Computed values

A (010)-oriented surface of ClH2O2Yb in P2_1/m, monoclinic (film 5.3 angstroms in thickness) was studied in PBEsol, where its work function equals 6.72 eV.
Ga6NSb2PAs2 in Pm was studied in r2SCAN, where its mean distance from P to its 4 nearest neighbours equals 2.398 Å and its mean distance from Sb to its 4 nearest neighbours equals 2.568 Å.
A sheet of GaGeSe in R-3m (1 layer) was studied in HSE06+D3, where its calculated band gap equals 1.36 eV.
Within HISS, a (100)-oriented surface of CdCl4K2 in C2/m, monoclinic (film 22.9 angstroms in thickness) is found to have a calculated smallest direct gap of 5.969 eV.
A neutral Al vacancy (site 1 of 2) in ZnAl2SnO6 in R3 (40-atom cell, from the pure elements) was studied in HSE06 (remark: doubtful: it includes the strain energy of another functional's geometry), where its formation energy equals 12.76 eV.
Within r2SCAN, a (11-20)-oriented surface of ordered Mg0.8Cd0.2Te in R3m, rhombohedral (film 9.1 angstroms in thickness) is found to have an electron affinity of 3.21 eV.
Sc at the Zr position (site 1 of 2) in C7Ta4Zr3 in C2/m, monoclinic (sublattice concentration 1/9) was studied in PBEsol, where its substitution energy equals 0.09 eV.
A (010)-oriented surface of Sc2Se3 in P2_1/m, monoclinic (film 9.5 angstroms in thickness) was studied in PBEsol, where its electron affinity equals 4.42 eV.